Calculated properties

crystal, space group, theory, result
La-Ni-Pt-Ga compound La₂NiPt₄Ga₃, "P4̄m2, No. 115", DFT (r2SCAN), stiffness coefficient c66 43.6 GPa
Co-Ni-Al compound CoNi₄Al₅, "P4/mmm, No. 123", r²SCAN + SOC, magnetic anisotropy constant K -0.019 MJ/m³; magnetocrystalline energy -0.014 meV per magnetic atom
La-Pd-Au compound La₃Pd₃Au₂, "P6̄2m, No. 189", DFT (r2SCAN), gold electric field gradient (Vzz) 29.0 ×10²¹ V/m²; (Vxx − Vyy)/Vzz at the Au site 0.00; Au quadrupolar coupling constant CQ (absolute value) 383 MHz; maximum gold nuclear quadrupole resonance (NQR) frequency 192 MHz
CeAuN (cerium gold nitride), "P4/nmm, No. 129", DFT (r2SCAN), gold electric field gradient (Vzz) 13.2 ×10²¹ V/m²; (Vxx − Vyy)/Vzz at the Au site 0.00; Au quadrupolar coupling constant CQ (absolute value) 174 MHz; maximum gold nuclear quadrupole resonance (NQR) frequency 87.2 MHz
lead iodide/titanium nitride bromide vdW heterojunction, -, r²SCAN+rVV10 with HSE06 band edges, conduction band offset Ec(PbI₂) − Ec(TiNBr) 1.035 eV
MnOF2, P-1, hybrid DFT (HSE06), calculated bandgap energy 3.7 eV
ScIrSi (scandium iridium silicide), "Pnma, No. 62", DFT (r2SCAN), iridium electric field gradient (Vzz) -16.4 ×10²¹ V/m²; (Vxx − Vyy)/Vzz at the Ir site 0.54
Ti-W-Co compound Ti₄WCo₅, "P4/mmm, No. 123", r²SCAN + SOC, orbital contribution to the W magnetic moment with spins oriented along the c axis -0.087 μ_B